Simulation summary

tetragonal MgZrSb [#129], (100) slab, 10.8 Å slab; SOGGA; surface energy per unit area 1.34 J m-2
alpha-LiNbWO₆, (100) slab, 4.7 Å slab; r2SCAN+rVV10 (remark: doubtful: it includes the strain energy of another functional's geometry); surface energy per unit area 1.00 J m-2
cubic ZrAu₂Ga [#225], (110) slab, 9.3 Å slab; PBEsol+SOC; surface energy per unit area 1.23 J m-2
monoclinic HfZrO₄ [#7], (010) slab, 15.1 Å slab; MACE-MPA-0 (machine-learned potential); surface energy per unit area 1.50 J m-2
orthorhombic Al₂PAs [#29], (100) slab, 6.8 Å slab; r2SCAN; surface energy per unit area 0.41 J m-2
orthorhombic Ni₈InSn₂ [#71], (001) slab, 10.9 Å slab; HISS (remark: doubtful: it includes the strain energy of another functional's geometry); surface energy per unit area 1.94 J m-2
orthorhombic BaHfSe₃ [#63], (010) slab, 10.7 Å slab; MACE-MPA-0 (machine-learned potential); surface energy per unit area 0.21 J m-2
hexagonal La₂Cu₃Si [#194], (101̄0) slab, 4.8 Å slab; r2SCAN; surface energy per unit area 1.01 J m-2
Ta2RuPt [I4/mmm], (100) surface, 6.1 Å film; MACE-MPA-0 (machine-learned potential); surface energy per unit area 2.71 J m-2
Au2ZnGa2 [P-3m1], (0001) surface, 10.5 Å film; PET-OMat-S (machine-learned potential); surface energy per unit area 0.44 J m-2
hexagonal IrAl₃ [#194], (0001) slab, 11.6 Å slab; PET-OMat-S (machine-learned potential); surface energy per unit area 1.21 J m-2
rhombohedral VCo₂Ni [#166], (0001) slab, 17.9 Å slab; PBEsol (remark: doubtful); surface energy per unit area 3.15 J m-2
tetragonal Nb₅Se₄ [#87], (101) slab, 6.4 Å slab; r2SCAN; surface energy per unit area 1.25 J m-2
AuTlS2 [P4/mbm], (100) surface, 11.1 Å film; HISS+SOC (remark: doubtful: it includes the strain energy of another functional's geometry); surface energy per unit area 0.14 J m-2
orthorhombic Hf₂IrSi₂ [#71], (100) slab, 5.6 Å slab; HSE06 (remark: doubtful: it includes the strain energy of another functional's geometry); surface energy per unit area 2.63 J m-2
VRh4Pt4 [I4/mmm], (110) surface, 11.5 Å film; PET-MAD-S 1.6 (machine-learned potential); surface energy per unit area 2.00 J m-2